We ran r²SCAN on Zn4Cd2SeTe5 (P3m1, No. 156) and found that its energy of formation is -0.57 eV/atom.

We ran PET-OMAD-S (machine-learned potential) on Ir3Cu (Pmmm) and found that its bulk modulus is 297 GPa.

We ran PBEsol+U on AlTaO4 (F-43m) (on the lattice of AlVO4) (remark: without LO-TO splitting) and found that its top optical phonon is 1224 cm-1.

When AlCr2B (P63/mmc, No. 194) is calculated with SevenNet-0 (machine-learned potential) (remark: doubtful: it relaxed to a cell whose proportions differ from the given one's by over 8%; without LO-TO splitting), the top optical phonon is 883 cm-1.

We ran r²SCAN on Y3MgO (Pm-3m, No. 221) and found that its volume is 22.6 Å³/atom.

When Mg3HgSTe3 (C2, No. 5) (lattice parameters set to HgMn3STe3 values) is calculated with PBEsol, the mean distance to the nearest neighbour is 2.542 Å and the mean distance from the Mg site to its first shell of neighbours is 2.563 Å.

When CaMgSe2 (R3m) is calculated with PET-MAD-S 1.6 (machine-learned potential), the lowest optical phonon at the zone centre (negative if imaginary) is 105.1 cm⁻¹.

When La2Ag2SiAl (P3m1) is calculated with PBEsol, the density of states within about 0.2 eV of the Fermi level is 0.803 states/eV per atom, the shear modulus (Hill average) is 29.32 GPa, the Young's modulus (Hill average) is 77.40 GPa, the elastic constant C11 is 130.7 GPa, the elastic constant C12 is 66.10 GPa and the elastic constant C13 is 56.12 GPa.

We ran PBEsol on ZnZrGe2 (P4/nmm, No. 129) and found that its lowest optical phonon at the zone centre (negative if imaginary) is 90.29 cm⁻¹, its resistivity from phonons at 300 K (in the basal plane) is 23.15 μΩ cm, its resistivity from phonons at 300 K (along c) is 57.69 μΩ cm, its electron-phonon coupling constant λ is 0.228 and its electrons' mean free path at 300 K is 11.85 nm.

We ran PET-MAD-S 1.6 (machine-learned potential) on Ba2N2F (C2/c, No. 15) ((001) in-plane biaxial strain of +2%, no out-of-plane cell relaxation) (remark: without LO-TO splitting) and found that its top optical phonon is 1293 cm-1.

We ran r²SCAN on ordered Sn0.5Ge0.5 (C2/m, No. 12) (under 6 GPa pressure) and found that its lattice constant a is 13.88 Å, its lattice constant b is 4.207 Å, its lattice constant c is 7.299 Å, its density is 6.050 g/cm³, its mean distance to the nearest neighbour is 2.488 Å and its shortest distance from Ge to its first shell of neighbours is 2.399 Å.

When AuInAg2 (P4/mmm) is calculated with PET-OMat-S (machine-learned potential), the elastic constant C44 is 15.96 GPa, the Poisson's ratio (Hill average) is 0.421, the longitudinal speed of sound in a polycrystal is 2.756 km/s, the transverse speed of sound in a polycrystal is 1.018 km/s and the elastic Debye temperature is 128.1 K.

When ordered Sc0.2In0.8N (I-4m2, No. 119) is calculated with DD-PBE0, the calculated smallest direct gap is 1.116 eV.

When SnCuNi2 (I4/mmm, No. 139) (-1% biaxial strain parallel to (001)) is calculated with PBEsol, the lowest optical phonon at the zone centre (negative if imaginary) is 146.4 cm⁻¹.

When Ag3AuTeSe (R3) is calculated with r²SCAN, the energy of formation is -0.10 eV/atom.

We ran r²SCAN+SOC on LiLaSTe (R-3m, No. 166) (+0.75% biaxial strain parallel to (10-10)) and found that its energy relative to the unstrained cell is 0.645 meV/atom and its mean in-plane stress, positive in tension is 0.490 GPa.